r²SCAN with HSE06 band edges predicts that the point defect Ni(Sb) in orthorhombic Ag1 Ni1 S3 Sb1 (P2₁2₁2₁, #19) (at the chemical potential limit most favorable to the defect) has a formation energy with Fermi level at valence band top (charge +1) of 1.88 eV, a formation energy with Fermi level at valence band top (charge 0) of 1.17 eV and a formation energy with Fermi level at valence band top (charge -1) of 2.12 eV.

r2SCAN gives the (010) surface plane of orthorhombic Mg1 N4 Ti3 (Cmmm, #65) (MgTiN₂ termination above Ti₂N₂) a work function of 2.7 eV.

r2SCAN predicts that the (100) surface plane of cubic Lu1 Ni2 O4 (Fd3̄m, #227) (half a plane of Lu termination above 2 O) has an outer atoms move out from slab middle (Lu) of -1.08 Å.

r2SCAN predicts that the (001) surface of Sr2FeReO6 (I4/m) (ending in half a plane of Sr2O2 over FeReO4) has a work function of 2.2 eV.

HSE06 predicts that the (210) surface plane of cubic Cd7 Te8 Zn1 (F4̄3m, #216) (half a plane of Cd termination above Te, from the bulk band edges) has an electron affinity of 4.2 eV.

r²SCAN with HSE06 band edges predicts that O on N's site in ZnGaON (Pca21) has a transition level above valence band (+1/0) of 2.65 eV and a transition level below conduction band (+1/0) of 0.03 eV.

r²SCAN+rVV10 with HSE06 band edges gives the point defect V(Ba) in monoclinic Ba1 Ge1 S4 Si1 (P2₁/m, #11) (at the chemical potential limit most favorable to the defect) (remark: further charges may be stable) a formation energy with Fermi level in mid gap of 0.92 eV.

r²SCAN with HSE06 band edges predicts that the point defect Ge(Be) in tetragonal Ag2 Be1 Ge1 S4 (I4̄, #82) (remark: further charges may be stable) has a zero phonon line (electron capture at charge +2) of 1.34 eV, a relaxation energy (electron capture at charge +2) of 0.63 eV, a mean phonon energy (electron capture at charge +2) of 31 meV, a lower bound on the Huang Rhys factor (electron capture at charge +2) of 20.4, a classical barrier to nonradiative capture (electron capture at charge +2) of 0.20 eV and an emission peak if radiative (electron capture at charge +2) of 0.70 eV.

r²SCAN with HSE06 band edges gives the point defect Pr(Sr) in monoclinic Al1 Nb1 O8 Sr4 (P2₁/c, #14) (Wyckoff position 4e (0.21, 0.22, 0.55), at the chemical potential limit most favorable to the defect) (remark: further charges may be stable) a formation energy with Fermi level in mid gap of -1.49 eV.

r²SCAN with HSE06 band edges predicts that O vacancy in MgZnO2 (Pmc21) (site 2a at 0 0.16 0.62) (remark: further charges may be stable) has an emission width at 300 K (hole capture at charge 0) of 0.60 eV.

r2SCAN gives the (10-11) surface of CsMgH3 (R-3m) (ending in CsH over Cs, from the bulk band edges) an ionization potential of 3.5 eV.

r2SCAN gives the (101) surface plane of tetragonal Al8 Cu4 U1 (I4/mmm, #139) (half a plane of Al termination above Al and Cu₂Al₂) a work function of 4.3 eV.

HSE06 predicts that the (102) surface plane of triclinic Ba1 O8 V3 (P1̄, #2) (half a plane of O termination above O, from the bulk band edges) has an electron affinity of 5.1 eV.

HSE06 gives the point defect Li(Ca) in orthorhombic As1 Ca1 Mg1 Sb1 Sr1 (Cmc2₁, #36) a transition level above valence band (0/-1) of 0.05 eV and a transition level below conduction band (0/-1) of 1.51 eV.

r2SCAN predicts that the (0001) surface plane of rhombohedral F6 Hf1 Pd1 (R3̄, #148) (half a plane of Pd termination above 3 F) has an outer atoms move out from slab middle (Pd) of -1.21 Å.

r²SCAN with HSE06 band edges gives the point defect N(Se) in triclinic Ga1 P1 S3 Se1 (P1, #1) (remark: further charges may be stable) a unpaired electrons (charge 0) of 1 and a unpaired electrons (charge -1) of 0.00.

HSE06 gives the (105) surface plane of tetragonal SrO₂ (strontium peroxide) (I4/mmm, #139) (half a plane of SrO₂ termination above SrO₂, from the bulk band edges) an electron affinity of 0.4 eV.

r²SCAN with HSE06 band edges gives Zn vacancy in Ag2ZnSnS4 (I-4) (remark: further charges may be stable) a unpaired electrons (charge 0) of 0.00, a unpaired electrons (charge -1) of 1 and a unpaired electrons (charge -2) of 0.00.

r2SCAN predicts that the (131) surface plane of monoclinic Mg2 N3 Ta1 (C2/m, #12) (Mg2 N3 Ta1 termination above Mg2 N3 Ta1) has a surface energy of 1.3 J/m².

r²SCAN with HSE06 band edges gives the point defect Ti(Sr) in orthorhombic SrTiO₃ (strontium titanate) (Imma, #74) (at the chemical potential limit most favorable to the defect) (remark: further charges may be stable; By its imaginary polar vibration the perfect crystal would distort at 0 K, and these numbers are for the undistorted form) a formation energy with Fermi level at valence band top (charge +2) of -4.37 eV and a formation energy with Fermi level at valence band top (charge +1) of -1.78 eV.

r2SCAN gives the (101̄4) surface plane of rhombohedral K1 S2 Yb1 (R3̄m, #166) (S termination above KYb) a work function of 4.8 eV.

r2SCAN predicts that the point defect V(N) (q = 0) in tetragonal N2 Ta1 Ti1 (P4/mmm, #123) (Wyck. 1b, frac. coords. 0 0 0.5, N-rich environment) (remark: Another defect let the crystal relax to a form that is 3 meV per atom lower, so the crystal may be unstable, though in a metal so small a gain may come from the sampling of k-points) has a formation energy of 1.4 eV.

HSE06 gives the point defect Si(Se) in olivine-type Ca₂SiSe₄ (Wyckoff position 8d at (0.17, 0.54, 0.26)) (remark: further charges may be stable) a transition level above valence band (0/-1) of 2.42 eV, a transition level below conduction band (0/-1) of 1.04 eV, a transition level above valence band (-1/-2) of 3.16 eV and a transition level below conduction band (-1/-2) of 0.29 eV.

HSE06 predicts that the point defect Hᵢ in cubic Li3 S4 Ti1 Tl1 (P4̄3m, #215) has a transition level above valence band (+1/0) of 2.36 eV, a transition level below conduction band (+1/0) of 1.25 eV, a transition level above valence band (0/-1) of 2.58 eV and a transition level below conduction band (0/-1) of 1.02 eV.

HSE06 predicts that Si on Zn's site next to Sn on Zn's site in wurtzite ZnO (P63mc) (remark: Si_Zn–Sn_Zn(+4) may not be converged) has a binding energy (positive if they attract) (Si_Zn(+2) + Sn_Zn(+2) → Si_Zn–Sn_Zn(+4)) of -1.57 eV.

HSE06 predicts that Ge on Si's site next to Si on N's site in β-Si3N4 (P63/m) (remark: Ge_Si–Si_N can rearrange into a lower defect; shallow levels aren't counted) has a highest stable charge of 3 e.

r²SCAN+rVV10 with HSE06 band edges gives the point defect Mg(Cu) in chalcostibite-type copper antimony diselenide (at the chemical potential limit most favorable to the defect) a formation energy with Fermi level at valence band top (charge +1) of 0.13 eV and a formation energy with Fermi level at valence band top (charge 0) of 1.33 eV.

r2SCAN predicts that the (0001) surface plane of hexagonal Fe1 Ni3 (P6₃/mmc, #194) (Fe1 Ni3 termination above Fe1 Ni3) has a work function of 5.1 eV.

r2SCAN predicts that Ga on Si's site next to interstitial C in diamond cubic Si (Fd-3m) has a transition level above valence band (0/-1) of 0.55 eV.

r2SCAN predicts that the (311) surface of YbRh2 (Fd-3m) (ending in Yb over 3 Rh) has a work function of 3.6 eV.

r²SCAN with HSE06 band edges predicts that the point defect Sn(Sb) in tetragonal Ga1 Ni2 Sb1 Ti2 (I4̄2d, #122) (at the chemical potential limit most favorable to the defect) has a formation energy with Fermi level at valence band top (charge 0) of 0.77 eV and a formation energy with Fermi level at valence band top (charge -1) of 0.80 eV.

HSE06 gives Ga on Hf's site next to Ta on Hf's site in HfZrO4 (Pc) (an ordered alloy) (remark: some electrons of Ga_Hf–Ta_Hf(-4) may be the host's own; the host may rearrange around Ga_Hf–Ta_Hf(-4); some electrons of Ta_Hf(-3) may be the host's own) a binding energy (positive if they attract) (Ga_Hf(-1) + Ta_Hf(-3) → Ga_Hf–Ta_Hf(-4)) of -0.23 eV.